Relaxed structures from a DFT study of these cases:
- the reaction Sn(SCH3)3* + F* + CH3SH(g) → Sn(SCH3)4* + HF(g) at a top Sn atom (originally bonded to 5 O and 1 F) on fluorinated rutile SnO2(110), with 9.3 F per nm²
- the reaction Sn(SCH3)4* → Sn vacancy + Sn(SCH3)4(g) at a top Sn atom (originally bonded to 5 O and 1 F) on fluorinated rutile SnO2(110), with 9.3 F per nm²
- the reaction Sn* + 4 F* → Sn vacancy + SnF4(g) at a top Sn atom (originally bonded to 5 O and 1 F) on fluorinated rutile SnO2(110), with 9.3 F per nm²
- the reaction Sn* + 4 F* + 4 CH3SH(g) → Sn vacancy + Sn(SCH3)4(g) + 4 HF(g) at a top Sn atom (originally bonded to 5 O and 1 F) on fluorinated rutile SnO2(110), with 9.3 F per nm²
- a top Sn atom (originally bonded to 5 O and 1 F) carrying 3 SCH3 (the surface has 3 F fewer) on fluorinated rutile SnO2(110), with 9.3 F per nm²
- a top Sn atom (originally bonded to 5 O and 1 F) carrying 4 SCH3 (the surface has 4 F fewer) on fluorinated rutile SnO2(110), with 9.3 F per nm²

They can include metastable forms and reference structures, such as a clean host or a free molecule. Learned potentials proposed many of the starting structures, and made any amorphous part.

A slab (C4F20H12O84S4Sn48), relaxed in r2SCAN+rVV10 with the first 78 atoms held:
172
Lattice="11.7086 0 0 4.0184 10.9974 0 0 0 35" pbc="T T F"
F 2.622 1.834 6.001
F 5.241 3.667 6.001
F 7.865 5.499 6.001
F 10.487 7.33 6.001
F 13.108 9.16 6
F 4.019 10.996 6
F 7.162 0.92 6.77
F 9.783 2.751 6.77
F 12.404 4.586 6.769
F 3.317 6.419 6.77
F 5.939 8.251 6.77
F 8.559 10.085 6.769
Sn 11.705 0.003 7.896
Sn 2.618 1.837 7.897
Sn 5.239 3.67 7.898
Sn 7.86 5.502 7.898
Sn 10.481 7.336 7.897
Sn 13.102 9.168 7.897
O 9.626 0.187 8.003
O 4.697 1.655 8.011
O 12.247 2.02 8.004
O 7.318 3.487 8.01
O 3.159 3.853 8.006
O 9.939 5.321 8.011
O 5.781 5.686 8.006
O 12.56 7.154 8.012
O 8.402 7.519 8.005
O 3.473 8.987 8.01
O 11.023 9.352 8.005
O 6.094 10.82 8.011
Sn 5.851 0.004 8.1
Sn 8.472 1.837 8.101
Sn 11.093 3.67 8.098
Sn 13.714 5.503 8.1
Sn 4.627 7.336 8.1
Sn 7.248 9.169 8.099
O 7.161 0.921 9.353
O 9.782 2.755 9.352
O 12.402 4.587 9.352
O 3.316 6.42 9.352
O 5.937 8.254 9.352
O 8.558 10.087 9.352
O 11.704 0.006 9.982
O 2.617 1.838 9.983
O 5.239 3.671 9.983
O 7.86 5.503 9.983
O 10.481 7.336 9.983
O 13.102 9.17 9.983
Sn 1.308 0.92 11.277
Sn 3.929 2.753 11.277
Sn 6.55 4.586 11.278
Sn 9.171 6.419 11.278
Sn 11.792 8.252 11.277
Sn 14.413 10.085 11.277
O 9.217 0.772 11.363
Sn 7.162 0.921 11.416
O 5.106 1.071 11.364
O 11.839 2.604 11.364
Sn 9.783 2.753 11.415
O 7.727 2.903 11.363
O 2.751 4.437 11.364
Sn 12.404 4.586 11.414
O 10.348 4.736 11.364
O 5.373 6.27 11.362
Sn 3.317 6.42 11.415
O 12.969 6.569 11.362
O 7.994 8.103 11.363
Sn 5.938 8.252 11.415
O 3.882 8.402 11.363
O 10.614 9.936 11.362
Sn 8.559 10.085 11.415
O 6.503 10.235 11.362
O 11.706 0.004 12.594
O 2.618 1.837 12.595
O 5.239 3.671 12.595
O 7.86 5.504 12.595
O 10.482 7.336 12.595
O 13.102 9.169 12.594
O 7.149 0.928 13.401
O 9.771 2.725 13.446
O 12.418 4.567 13.45
O 3.323 6.393 13.45
O 5.942 8.261 13.452
O 8.574 10.111 13.479
Sn 2.622 1.836 14.638
Sn 7.869 5.52 14.647
Sn 10.487 7.33 14.623
Sn 4.015 10.985 14.631
O 9.663 0.136 14.698
O 4.659 1.699 14.697
O 12.278 1.974 14.718
O 7.297 3.552 14.713
Sn 5.252 3.661 14.661
Sn 11.082 3.656 14.728
O 3.188 3.818 14.75
O 9.917 5.344 14.652
O 5.804 5.653 14.742
O 12.551 7.177 14.679
Sn 4.627 7.336 14.742
O 8.423 7.503 14.668
O 3.44 9.003 14.697
Sn 13.086 9.17 14.654
O 11.043 9.306 14.661
O 6.077 10.853 14.702
Sn 5.898 0.033 14.798
Sn 8.423 1.802 14.76
Sn 13.703 5.492 14.777
Sn 7.268 9.184 14.762
O 7.159 0.938 16.021
O 9.769 2.73 16.002
O 3.326 6.413 16.041
O 5.93 8.282 16.047
O 12.377 4.545 16.065
O 8.553 10.159 16.114
O 10.479 7.335 16.646
O 7.933 5.58 16.729
O 4.033 10.952 16.703
O 2.658 1.776 16.751
O 5.28 3.612 16.795
O 13.046 9.154 16.752
Sn 1.263 0.906 17.959
Sn 9.675 2.652 17.997
Sn 3.888 2.774 18.003
Sn 6.663 4.611 17.953
O 5.377 6.22 18.031
O 12.969 6.51 17.98
O 7.979 8.119 18.03
Sn 11.79 8.142 17.997
O 3.841 8.434 18.036
Sn 14.376 10.097 17.979
O 11.787 2.535 18.107
O 2.74 4.4 18.053
Sn 3.301 6.417 18.086
Sn 9.255 6.466 18.057
Sn 5.914 8.235 18.101
F 10.59 9.885 18.063
Sn 8.531 10.09 18.139
Sn 12.351 4.546 18.159
O 10.294 4.661 18.158
O 6.476 10.265 18.196
O 9.43 0.751 18.397
O 7.809 3.082 18.374
O 4.873 1.087 18.674
O 10.522 7.366 19.285
F 13.089 9.107 19.319
F 2.434 1.888 19.351
F 7.834 5.721 19.357
F 4.149 10.889 19.352
S 5.349 3.692 19.966
F 3.192 6.516 20.004
F 5.872 8.089 20.03
F 12.476 4.449 20.083
S 9.027 9.724 20.648
Sn 5.531 1.19 20.713
H 5.258 5.864 20.917
H 6.666 10.213 21.02
S 7.853 1.375 21.186
C 4.941 4.885 21.271
H 11.929 9.931 21.293
H 3.871 4.885 21.449
H 2.498 2.993 21.526
C 7.461 9.728 21.578
H 7.198 8.687 21.726
H 2.043 1.328 21.949
C 12.253 10.749 21.929
H 13.34 10.718 21.991
H 5.504 4.549 22.138
C 2.579 2.214 22.281
H 7.653 10.239 22.52
S 4.308 1.832 22.718
H 11.828 10.659 22.926
H 2.137 2.576 23.209
